Calculated properties

neutral H atom interacting with a neutral K atom in vacuum, lowest-lying state found, unrestricted orbitals
functional: scalar-relativistic r²SCAN
⟨S²⟩(R = 1.2 Å): 0.00
⟨S²⟩(R = 1.3 Å): 0.00
⟨S²⟩(R = 1.4 Å): 0.00
⟨S²⟩(R = 1.5 Å): 0.00
⟨S²⟩(R = 1.6 Å): 0.00
⟨S²⟩(R = 1.8 Å): 0.00

neutral Na atom interacting with a neutral Tl atom in vacuum, lowest-lying state found, unrestricted orbitals
functional: scalar-relativistic r²SCAN
⟨S²⟩(R = 0.6 Å): 0.00
⟨S²⟩(R = 0.7 Å): 0.00
⟨S²⟩(R = 0.8 Å): 0.00
⟨S²⟩(R = 0.9 Å): 2.01
⟨S²⟩(R = 1 Å): 2.50
⟨S²⟩(R = 1.1 Å): 2.04

isolated system of two neutral manganese atoms, lowest-lying state found, unrestricted orbitals
functional: scalar-relativistic r²SCAN
⟨S²⟩(R = 0.5 Å): 2.01
⟨S²⟩(R = 0.6 Å): 2.01
⟨S²⟩(R = 0.7 Å): 2.02
⟨S²⟩(R = 0.8 Å): 2.02
⟨S²⟩(R = 0.9 Å): 2.01
⟨S²⟩(R = 1 Å): 2.01

neutral Ge atom interacting with a neutral Cd atom in vacuum, lowest-lying state found, unrestricted orbitals
functional: scalar-relativistic r²SCAN
⟨S²⟩(R = 0.8 Å): 0.00
⟨S²⟩(R = 0.9 Å): 0.00
⟨S²⟩(R = 1 Å): 2.01
⟨S²⟩(R = 1.1 Å): 2.01
⟨S²⟩(R = 1.2 Å): 2.01
⟨S²⟩(R = 1.3 Å): 2.01

neutral O atom interacting with a neutral Cl atom in vacuum, lowest-lying state found, unrestricted orbitals
functional: scalar-relativistic r²SCAN
⟨S²⟩(R = 1.4 Å): 0.76

isolated system of two neutral tantalum atoms, lowest-lying state found, unrestricted orbitals
functional: scalar-relativistic r²SCAN
⟨S²⟩(R = 0.9 Å): 0.00
⟨S²⟩(R = 1 Å): 0.00
⟨S²⟩(R = 1.1 Å): 0.00
⟨S²⟩(R = 1.2 Å): 0.00
⟨S²⟩(R = 1.3 Å): 0.00
⟨S²⟩(R = 1.4 Å): 0.00

neutral Al atom interacting with a neutral Tc atom in vacuum, lowest-lying state found, unrestricted orbitals
functional: scalar-relativistic r²SCAN
⟨S²⟩(R = 0.5 Å): 0.00
⟨S²⟩(R = 0.6 Å): 0.00
⟨S²⟩(R = 0.7 Å): 1.20
⟨S²⟩(R = 0.8 Å): 0.38
⟨S²⟩(R = 0.9 Å): 0.00
⟨S²⟩(R = 1 Å): 0.00

neutral Ca atom interacting with a neutral Y atom in vacuum, lowest-lying state found, unrestricted orbitals
functional: scalar-relativistic r²SCAN
⟨S²⟩(R = 1.2 Å): 3.76
⟨S²⟩(R = 1.3 Å): 3.76
⟨S²⟩(R = 1.4 Å): 3.76
⟨S²⟩(R = 1.5 Å): 3.76
⟨S²⟩(R = 1.6 Å): 3.76
⟨S²⟩(R = 1.8 Å): 3.78

an isolated pair of neutral P and Pt atoms, lowest electronic state found, spin-unrestricted
functional: scalar-relativistic r²SCAN
⟨S²⟩(R = 0.6 Å): 0.76
⟨S²⟩(R = 0.7 Å): 0.76
⟨S²⟩(R = 0.8 Å): 0.76
⟨S²⟩(R = 0.9 Å): 3.76
⟨S²⟩(R = 1 Å): 3.76
⟨S²⟩(R = 1.1 Å): 3.76

neutral Cr atom interacting with a neutral Re atom in vacuum, lowest-lying state found, unrestricted orbitals
functional: scalar-relativistic r²SCAN
⟨S²⟩(R = 1.3 Å): 0.75
⟨S²⟩(R = 1.4 Å): 0.76
⟨S²⟩(R = 1.5 Å): 0.76
⟨S²⟩(R = 1.6 Å): 0.83
⟨S²⟩(R = 1.8 Å): 2.32
⟨S²⟩(R = 2 Å): 3.34

an isolated pair of neutral Cd and Cs atoms, lowest electronic state found, spin-unrestricted
functional: scalar-relativistic r²SCAN
⟨S²⟩(R = 0.35 Å): 0.75
⟨S²⟩(R = 0.4 Å): 0.76
⟨S²⟩(R = 0.45 Å): 0.75
⟨S²⟩(R = 0.5 Å): 3.76
⟨S²⟩(R = 0.6 Å): 4.76
⟨S²⟩(R = 0.7 Å): 8.75

neutral C atom interacting with a neutral Lu atom in vacuum, lowest-lying state found, unrestricted orbitals
functional: scalar-relativistic r²SCAN
⟨S²⟩(R = 0.5 Å): 0.75
⟨S²⟩(R = 0.6 Å): 0.75
⟨S²⟩(R = 0.7 Å): 0.76
⟨S²⟩(R = 0.8 Å): 0.76
⟨S²⟩(R = 0.9 Å): 0.76
⟨S²⟩(R = 1 Å): 0.75

an isolated pair of neutral Mn and Kr atoms, lowest electronic state found, spin-unrestricted
functional: scalar-relativistic r²SCAN
⟨S²⟩(R = 0.25 Å): 0.75
⟨S²⟩(R = 0.3 Å): 0.75
⟨S²⟩(R = 0.35 Å): 3.75
⟨S²⟩(R = 0.4 Å): 3.75
⟨S²⟩(R = 0.45 Å): 3.76
⟨S²⟩(R = 0.5 Å): 3.76

an isolated pair of neutral Al and Kr atoms, lowest electronic state found, spin-unrestricted
functional: scalar-relativistic r²SCAN
⟨S²⟩(R = 0.5 Å): 3.76
⟨S²⟩(R = 0.6 Å): 3.75
⟨S²⟩(R = 0.7 Å): 0.75
⟨S²⟩(R = 0.8 Å): 0.76
⟨S²⟩(R = 0.9 Å): 0.84
⟨S²⟩(R = 1 Å): 0.80

neutral Cl atom interacting with a neutral Se atom in vacuum, lowest-lying state found, unrestricted orbitals
functional: scalar-relativistic r²SCAN
⟨S²⟩(R = 1.1 Å): 0.76
⟨S²⟩(R = 1.2 Å): 0.76
⟨S²⟩(R = 1.3 Å): 0.76
⟨S²⟩(R = 1.4 Å): 0.76
⟨S²⟩(R = 1.5 Å): 0.76
⟨S²⟩(R = 1.6 Å): 0.76

neutral Al atom interacting with a neutral Cd atom in vacuum, lowest-lying state found, unrestricted orbitals
functional: scalar-relativistic r²SCAN
⟨S²⟩(R = 0.2 Å): 0.75
⟨S²⟩(R = 0.25 Å): 0.75
⟨S²⟩(R = 0.3 Å): 0.75
⟨S²⟩(R = 0.35 Å): 0.76
⟨S²⟩(R = 0.4 Å): 0.76
⟨S²⟩(R = 0.45 Å): 0.76

neutral He atom interacting with a neutral Ti atom in vacuum, lowest-lying state found, unrestricted orbitals
functional: scalar-relativistic r²SCAN
⟨S²⟩(R = 1.2 Å): 6.00
⟨S²⟩(R = 1.3 Å): 6.00
⟨S²⟩(R = 1.4 Å): 6.00
⟨S²⟩(R = 1.5 Å): 6.00
⟨S²⟩(R = 1.6 Å): 6.00
⟨S²⟩(R = 1.8 Å): 6.00

an isolated pair of neutral Cl and Sb atoms, lowest electronic state found, spin-unrestricted
functional: scalar-relativistic r²SCAN
⟨S²⟩(R = 0.25 Å): 0.00
⟨S²⟩(R = 0.3 Å): 0.00
⟨S²⟩(R = 0.35 Å): 0.00
⟨S²⟩(R = 0.4 Å): 0.00
⟨S²⟩(R = 0.45 Å): 2.00
⟨S²⟩(R = 0.5 Å): 6.01

an isolated pair of neutral Ar and Lu atoms, lowest electronic state found, spin-unrestricted
functional: scalar-relativistic r²SCAN
⟨S²⟩(R = 0.3 Å): 0.75
⟨S²⟩(R = 0.35 Å): 0.76
⟨S²⟩(R = 0.4 Å): 0.75
⟨S²⟩(R = 0.45 Å): 0.75
⟨S²⟩(R = 0.5 Å): 0.75
⟨S²⟩(R = 0.6 Å): 0.75

neutral Zn atom interacting with a neutral Br atom in vacuum, lowest-lying state found, unrestricted orbitals
functional: scalar-relativistic r²SCAN
⟨S²⟩(R = 0.25 Å): 0.76
⟨S²⟩(R = 0.3 Å): 0.75
⟨S²⟩(R = 0.35 Å): 0.75
⟨S²⟩(R = 0.4 Å): 0.76
⟨S²⟩(R = 0.45 Å): 3.76
⟨S²⟩(R = 0.5 Å): 0.75

an isolated pair of neutral Al and As atoms, lowest electronic state found, spin-unrestricted
functional: scalar-relativistic r²SCAN
⟨S²⟩(R = 0.5 Å): 0.00
⟨S²⟩(R = 0.6 Å): 0.00
⟨S²⟩(R = 0.7 Å): 0.00
⟨S²⟩(R = 0.8 Å): 0.00
⟨S²⟩(R = 0.9 Å): 0.00
⟨S²⟩(R = 1 Å): 0.00

neutral Te atom interacting with a neutral Au atom in vacuum, lowest-lying state found, unrestricted orbitals
functional: scalar-relativistic r²SCAN
⟨S²⟩(R = 0.9 Å): 0.75
⟨S²⟩(R = 1 Å): 0.75
⟨S²⟩(R = 1.1 Å): 0.75
⟨S²⟩(R = 1.2 Å): 0.76
⟨S²⟩(R = 1.3 Å): 0.75
⟨S²⟩(R = 1.4 Å): 0.75

neutral Cr atom interacting with a neutral Nb atom in vacuum, lowest-lying state found, unrestricted orbitals
functional: scalar-relativistic r²SCAN
⟨S²⟩(R = 0.25 Å): 0.76
⟨S²⟩(R = 0.3 Å): 3.76
⟨S²⟩(R = 0.35 Å): 3.76
⟨S²⟩(R = 0.4 Å): 3.76
⟨S²⟩(R = 0.45 Å): 3.76
⟨S²⟩(R = 0.5 Å): 0.79

neutral P atom interacting with a neutral Te atom in vacuum, lowest-lying state found, unrestricted orbitals
functional: scalar-relativistic r²SCAN
⟨S²⟩(R = 0.25 Å): 0.75
⟨S²⟩(R = 0.3 Å): 0.75
⟨S²⟩(R = 0.35 Å): 0.75
⟨S²⟩(R = 0.4 Å): 1.15
⟨S²⟩(R = 0.45 Å): 3.75
⟨S²⟩(R = 0.5 Å): 3.75

neutral Ca atom interacting with a neutral Rb atom in vacuum, lowest-lying state found, unrestricted orbitals
functional: scalar-relativistic r²SCAN
⟨S²⟩(R = 0.6 Å): 0.75
⟨S²⟩(R = 0.7 Å): 0.75
⟨S²⟩(R = 0.8 Å): 0.76
⟨S²⟩(R = 0.9 Å): 0.76
⟨S²⟩(R = 1 Å): 8.75
⟨S²⟩(R = 1.1 Å): 3.79

an isolated pair of neutral Ba and Pb atoms, lowest electronic state found, spin-unrestricted
functional: scalar-relativistic r²SCAN
⟨S²⟩(R = 1.5 Å): 0.00
⟨S²⟩(R = 1.6 Å): 0.00
⟨S²⟩(R = 1.8 Å): 0.00
⟨S²⟩(R = 2 Å): 0.00
⟨S²⟩(R = 2.2 Å): 0.00
⟨S²⟩(R = 2.4 Å): 0.00

neutral Ga atom interacting with a neutral W atom in vacuum, lowest-lying state found, unrestricted orbitals
functional: scalar-relativistic r²SCAN
⟨S²⟩(R = 0.8 Å): 0.76
⟨S²⟩(R = 0.9 Å): 0.76
⟨S²⟩(R = 1 Å): 0.76
⟨S²⟩(R = 1.1 Å): 3.78
⟨S²⟩(R = 1.2 Å): 3.78
⟨S²⟩(R = 1.3 Å): 3.78

an isolated pair of neutral C and Ar atoms, lowest electronic state found, spin-unrestricted
functional: scalar-relativistic r²SCAN
⟨S²⟩(R = 0.1 Å): 6.00
⟨S²⟩(R = 0.125 Å): 2.01
⟨S²⟩(R = 0.15 Å): 2.00
⟨S²⟩(R = 0.2 Å): 0.00
⟨S²⟩(R = 0.25 Å): 0.00
⟨S²⟩(R = 0.3 Å): 0.00

neutral K atom interacting with a neutral Pb atom in vacuum, lowest-lying state found, unrestricted orbitals
functional: scalar-relativistic r²SCAN
⟨S²⟩(R = 2.2 Å): 3.76
⟨S²⟩(R = 2.4 Å): 3.76
⟨S²⟩(R = 2.6 Å): 3.76
⟨S²⟩(R = 2.8 Å): 3.76

neutral Rb atom interacting with a neutral Sb atom in vacuum, lowest-lying state found, unrestricted orbitals
functional: scalar-relativistic r²SCAN
⟨S²⟩(R = 0.3 Å): 6.04
⟨S²⟩(R = 0.35 Å): 6.02
⟨S²⟩(R = 0.4 Å): 2.00
⟨S²⟩(R = 0.45 Å): 6.01
⟨S²⟩(R = 0.5 Å): 6.01
⟨S²⟩(R = 0.6 Å): 6.01

an isolated pair of neutral W and Hg atoms, lowest electronic state found, spin-unrestricted
functional: scalar-relativistic r²SCAN
⟨S²⟩(R = 2.8 Å): 12.02

an isolated pair of neutral Hf and Pt atoms, lowest electronic state found, spin-unrestricted
functional: scalar-relativistic r²SCAN
⟨S²⟩(R = 1 Å): 2.03
⟨S²⟩(R = 1.1 Å): 2.02
⟨S²⟩(R = 1.2 Å): 2.01
⟨S²⟩(R = 1.3 Å): 2.01
⟨S²⟩(R = 1.4 Å): 2.01
⟨S²⟩(R = 1.5 Å): 0.56